a shorted capacitor of wurtzite ZnO (0001) between N-ended TiN(111) electrodes, 8 cation planes thick, rock-salt TiN strained to fit the film, single domain, planes counted from the interface that the polarization points away from; r2SCAN+rVV10 (remark: not checked against measurements; an electrode reconstructed; an interface reacted); DOS at the Fermi level in cation layer 7: 0.0014 per eV per cation; DOS at the Fermi level in cation layer 8: 0.0097 per eV per cation
(001)-oriented polar orthorhombic ZrO₂ (space group Pca2_1) between short-circuited (110)-oriented chromium electrodes, 8 cation planes, bcc Cr strained to fit the film, abrupt monodomain, fluorite (cubic) polarization reference, planes counted outward from the interface P points away from; r2SCAN+rVV10 (remark: not checked against measurements); DOS at the Fermi level in cation layer 7: 0.012 per eV per cation; DOS at the Fermi level in cation layer 8: 0.18 per eV per cation
a shorted capacitor of polar (Pca21) Hf0.5Zr0.5O2 (001) between W(110) electrodes, 8 cation planes thick, ordered alloy, bcc W strained to fit the film, abrupt single-domain model, polarization counted from cubic fluorite, with V in place of all the outermost cations and 1/2 O added for each outermost cation at its top interface, polarized away from the top interface, planes counted from the interface that the polarization points away from; r2SCAN+rVV10 (remark: not checked against measurements); DOS at the Fermi level in cation layer 7: 0.0084 per eV per cation; DOS at the Fermi level in cation layer 8: 0.21 per eV per cation
(001)-oriented polar orthorhombic Hf₀.₅Zr₀.₅O₂ (space group Pca2_1) between short-circuited (110)-oriented molybdenum electrodes, 8-cation-plane ordered-alloy film, bcc Mo electrodes strained to the film's in-plane lattice, abrupt monodomain model, P referenced to cubic fluorite, P pointing up (bottom to top), one H interstitial between cation planes 7 and 8 counted from the bottom, 1 per 79 Å², charge-neutral supercell, layers numbered from the interface P points away from; r2SCAN+rVV10 (remark: not checked against measurements); DOS at the Fermi level in cation layer 7: 0.0075 per eV per cation; DOS at the Fermi level in cation layer 8: 0.16 per eV per cation
a shorted capacitor of wurtzite Ga0.67Sc0.33N (0001) between Ni-ended NiAl(001) electrodes, 8 cation planes thick, ordered alloy with zigzag chains of the rarer cation, CsCl-type NiAl strained to fit the film, abrupt single-domain model, planes counted from the interface that the polarization points away from; r2SCAN+rVV10 (remark: not checked against measurements); DOS at the Fermi level in cation layer 7: 0.019 per eV per cation; DOS at the Fermi level in cation layer 8: 0.042 per eV per cation
shorted capacitor of polar (Pca21) Hf0.5Zr0.5O2 (001) on Ti-ended TiN(111) and under Mo(110), 8 cation planes thick, ordered alloy, rock-salt TiN and bcc Mo strained to fit the film, abrupt single-domain model, polarization counted from cubic fluorite, polarized away from the top interface, planes counted from the interface that the polarization points away from; r2SCAN+rVV10 (remark: not checked against measurements; the film became distorted at an interface); DOS at the Fermi level in cation layer 7: 0.043 per eV per cation; DOS at the Fermi level in cation layer 8: 0.30 per eV per cation
wurtzite Al₀.₆₇Sc₀.₃₃N(0001) thin-film capacitor with its top and bottom Pt(111) electrodes shorted together, 8 cation planes thick, ordered alloy with zigzag chains of the rarer cation, fcc Pt strained to fit the film, abrupt single-domain model, polarized from bottom to top, with one N vacancy in the layer of cation plane 3 from the bottom, one per 55 Å², neutral cell, planes counted from the interface that the polarization points away from; r2SCAN+rVV10 (remark: not checked against measurements); DOS at the Fermi level in cation layer 7: 0.0086 per eV per cation; DOS at the Fermi level in cation layer 8: 0.017 per eV per cation
short-circuited Rh(001)/PbZr₀.₅Ti₀.₅O₃(001)/Rh(001) capacitor with a tetragonal P4mm film, 17 cation planes thick, ending in PbO, ordered alloy, fcc Rh strained to fit the film, single domain, planes counted from the interface that the polarization points away from; r2SCAN+rVV10 (remark: not checked against measurements; the electrode is strained by up to 6.0%; an interface reacted); DOS at the Fermi level in cation layer 7: 7e-06 per eV per cation; DOS at the Fermi level in cation layer 8: 8.1e-07 per eV per cation; DOS at the Fermi level in cation layer 9: 6.5e-07 per eV per cation; DOS at the Fermi level in cation layer 10: 1.2e-06 per eV per cation; DOS at the Fermi level in cation layer 11: 1.9e-06 per eV per cation; DOS at the Fermi level in cation layer 12: 2.2e-05 per eV per cation
(001)-oriented polar orthorhombic HfO₂ (space group Pca2_1) between short-circuited (110)-oriented molybdenum electrodes, 8 cation planes thick, bcc Mo strained to fit the film, abrupt single-domain model, polarization counted from cubic fluorite, with 1/2 H added for each outermost cation at its top interface, polarized toward the top interface, planes counted from the interface that the polarization points away from; r2SCAN+rVV10 (remark: not checked against measurements); DOS at the Fermi level in cation layer 7: 0.0071 per eV per cation; DOS at the Fermi level in cation layer 8: 0.17 per eV per cation